Calculated properties

In2GaAlAs2P2 (Pmm2), +3% shear strain between [100] and [010]
functional: DFT (LDA)
hole conductivity effective mass (directional harmonic mean): 0.130 m_e
strain energy: 1.671 meV per atom
shear stress: 0.761 GPa

Sc4Mn7Al (P-3m1)
functional: PET-OMAD-S (machine-learned potential)
atomic volume: 13.8 Å3/atom

KLaHfO4 (P4/nmm)
functional: DFT-PBEsol
electron band mass: 1.10 m_e

Hf1 N4 Ti2 Zr1 (Cmmm, No. 65), +4.5% isotropic strain within the (001) plane
functional: DFT-r2SCAN
distance from zirconium to the furthest atom in its first coordination sphere: 2.336 Å
εzz (z normal to the (001) plane): -2.582 %

In1 Li2 Mg1 (Fm-3m, No. 225)
functional: DFT-PBEsol
D(E) averaged from about 0.2 eV below to about 0.2 eV above EF: 0.302 states/eV per atom
mean Fermi speed: 10.01 10⁵ m/s
free-carrier plasma energy averaged over all directions: 6.627 eV
ρ × λ (directional average): 11.32 10⁻¹⁶ Ω m²

Ag1 Cu1 Zr4 (C2/m, No. 12)
functional: PET-OMAD-S (machine-learned potential)
bulk modulus K: 106 GPa

Mo1 S2 Se6 W3, sheet, +2% in-plane biaxial strain
functional: DFT-PBEsol
remark: doubtful
ionization energy: 5.55 eV

Ca1 Ge1 Mg1 (F-43m, No. 216)
functional: DFT (LDA)
atomic volume: 24.1 Å3/atom